Calculations on an O atom (of a hydroxyl; neighbours Ga at 2.12 Å (which has 5 O), In at 2.23 Å (6 O), In at 2.27 Å (5 O); H at 0.964 Å; 0.96 Å from the defect) at interstitial H (charge +1; as a hydroxyl; nearest metals In at 2.6 Å, Ga at 2.6 Å, In at 3.0 Å, Ga at 3.0 Å and Zn at 3.5 Å) in amorphous InGaZnO4 of low density (5.53 g/cm³) with r²SCAN with a full core hole (remark: such values missed their lab check; a learned potential made the glass; includes a lasting rearrangement of the glass) yield an O K-edge XAS onset shift vs. the same atom in the defect-free structure of 1.70 eV and an E<sub>centroid</sub>(with defect) − E<sub>centroid</sub>(without defect) for the same atom's O K-edge absorption of 0.68 eV.